| formula | symmetry | system | method | remark | top optical phonon [cm⁻¹] |
|---|---|---|---|---|---|
| orthorhombic InAlPSb | P222$_{1}$ | - | DFT-r2SCAN | without LO-TO splitting | 368 |
| tetragonal Sc$_{2}$FeCuCo$_{4}$C$_{2}$ | I4/mmm | at 4 GPa | SevenNet-l3i5 (machine-learned potential) | without LO-TO splitting | 623 |
| BaAs2Sb | C2/m | - | DFT-PBEsol | without LO-TO splitting | 228 |
| rhombohedral Cd$_{4}$SnSSe$_{4}$ | R3m | - | DFT-r2SCAN | without LO-TO splitting | 221 |
| Cd5STe4 | I-4 | +3.38% shear strain between [001] and [110] | Stillinger-Weber (force field) | without LO-TO splitting | 335 |
| WC-type TaC | - | - | PET-OMat-S (machine-learned potential) | without LO-TO splitting | 492 |
| rhombohedral NaSr$_{2}$TlCl$_{6}$ | R3 | - | PET-OMAD-S (machine-learned potential) | without LO-TO splitting | 225 |
| triclinic In$_{2}$Ga$_{4}$NP$_{4}$As | P1 | -0.5% biaxial strain in the (100) plane | DFT-r2SCAN | without LO-TO splitting | 548 |
| WMoO6 | R3m | - | DFT-r2SCAN | without LO-TO splitting | 1061 |
| tetragonal AgSc$_{2}$AsSe$_{2}$ | I-4m2 | +3% uniaxial strain along [100], other dimensions held | DFT-r2SCAN | without LO-TO splitting | 266 |
| K2GaInO4 | P2/m | - | DFT-PBEsol | without LO-TO splitting | 521 |
| NaRbBi2Se4 | C2 | - | SevenNet-0 (machine-learned potential) | without LO-TO splitting | 164 |
| tetragonal AgCu$_{5}$ | P4/mmm | - | DFT-r2SCAN | without LO-TO splitting | 246 |
| rhombohedral NaGeAs | R3m | - | DFT (LDA) | without LO-TO splitting | 274 |
| trigonal CdMg$_{7}$S$_{5}$Se$_{3}$ | P3m1 | - | DFT-PBEsol | without LO-TO splitting | 388 |
| rhombohedral Mg$_{6}$SeTe$_{5}$ | R3 | - | PET-OMat-S (machine-learned potential) | without LO-TO splitting | 268 |
| Ti2GaN | R-3m | +0.75% shear strain between [1-100] and [0001] | DFT-HSE06 | without LO-TO splitting | 617 |
| tetragonal NaAg$_{4}$Br$_{5}$ | I4/mmm | - | DFT-HSE06 | without LO-TO splitting | 154 |
| tetragonal TaVTi$_{4}$Ga$_{2}$ | I4/mmm | -1% biaxial strain in the (001) plane | SevenNet-l3i5 (machine-learned potential) | doubtful: it relaxed to a cell whose proportions differ from the given one's by over 8%; without LO-TO splitting | 285 |
| WAu | Cmme | - | DFT-r2SCAN | without LO-TO splitting | 183 |
| tetragonal LaNiRuGe$_{2}$ | I-4m2 | - | DFT-PBEsol | without LO-TO splitting | 281 |
| rhombohedral La$_{4}$Lu | R-3m | at 2 GPa | DFT-r2SCAN | without LO-TO splitting | 93 |
| hexagonal ScMnPb | P6$_{3}$/mmc | - | DFT-HSE06 | doubtful; without LO-TO splitting | 193 |
| Y2Fe2CSi2 | C2/m | at 4.5 GPa | DFT-r2SCAN | without LO-TO splitting | 880 |
| tetragonal Au$_{4}$Ag$_{2}$ZnCd | I4/mmm | +1% uniaxial strain along [110] | PET-MAD-S 1.6 (machine-learned potential) | without LO-TO splitting | 164 |
| rhombohedral H$_{3}$SBr | R3m | -1.5% uniaxial strain along [1-100] | optB88-vdW | without LO-TO splitting | 2178 |
| Bi2Te3-type In2Te3 | R-3m | -2.4% uniaxial strain along [0001] | r2SCAN+D3(BJ) | without LO-TO splitting | 152 |
| tetragonal Ti$_{4}$VC$_{4}$ | I4/m | - | DFT-PBEsol | without LO-TO splitting | 725 |
| tetragonal Ni$_{2}$B | I4/mcm | +1% biaxial strain in the (001) plane | HSE03 | without LO-TO splitting | 442 |
| orthorhombic CoPdNi$_{4}$ | Cmmm | - | EAM (force field) | without LO-TO splitting | 293 |
| orthorhombic Zn$_{5}$S$_{4}$Se | Imm2 | - | PET-OMat-S (machine-learned potential) | without LO-TO splitting | 320 |
| trigonal ScSnTe$_{3}$ | P-31m | - | r2SCAN+D3(BJ) | without LO-TO splitting | 235 |